| formula | space group | case | method | remark | result |
|---|---|---|---|---|---|
| In4Ga2As3Sb3 | P3m1 | - | r2SCAN meta-GGA | without LO-TO splitting | highest phonon wavenumber at q = 0 (without LO–TO splitting) 247 cm-1 |
| Pd$_2$NiSn$_4$ | R$\bar{3}$m, No. 166 | - | DFT (PBEsol) | - | mean atomic volume 20 A^3/atom |
| Rh$_4$IrAl$_5$ | P4/mmm, No. 123 | - | DFT (PBEsol) | - | density of electronic states g(E) within roughly 0.2 eV on either side of the Fermi level 0.246 states/eV per atom; Hill-averaged shear modulus G$_H$ 109.9 GPa; Young's modulus E in the Hill approximation 282.6 GPa; elastic stiffness c11 346.4 GPa; elastic stiffness c12 156.5 GPa; elastic stiffness c13 157.1 GPa |
| Au2Cd3 | R-3m | - | optB88-vdW | - | mean atomic volume 20 A^3/atom |
| aluminium niobate | P2/c, No. 13 | -2% equibiaxial strain in (100) | DFT (PBEsol) | - | calculated E$_g$^dir 3.400 eV |
| Zr2CO | R-3m | +1% uniaxial strain along [0001] | DFT-LDA | - | calculated band gap 0.0 eV |
| ZrNi$_6$Al | P4/mmm, No. 123 | +1.5% equibiaxial strain in (110) | EAM (force field) | - | lowest q = 0 optical phonon frequency ν$_{opt}$ (minus sign if imaginary) 104.5 cm-1 |
| Sr$_3$LaY$_3$O$_9$ | R3, No. 146 | fixed Ba$_3$LaY$_3$O$_9$ cell | HISS+SOC | - | calculated E$_g$^dir 5.495 eV |